Simulation summary

Crystal, Space group, Functional, Magnetization M [μ_B/atom]
hexagonal KCa3N, P6_3/mmc, r2SCAN+rVV10, 0.00